With r²SCAN, we obtain for an O atom (bonded to 2 In and 1 Zn; 2.83 Å from the defect) at interstitial H (charge -1; as H on metal; nearest metals Ga at 1.6 Å, In at 2.9 Å, Zn at 2.9 Å, In at 3.1 Å and Zn at 3.1 Å) in low-density a-InGaZnO4 model with ρ = 4.75 g·cm⁻³ (remark: such values missed their lab check; a learned potential made the glass; the structure isn't a minimum in HSE06; usually not the lowest form at this charge; includes a lasting rearrangement of the glass) a ¹⁷O NMR quadrupolar coupling parameter C_Q of 5.24 MHz and an EFG asymmetry parameter η of 0.35.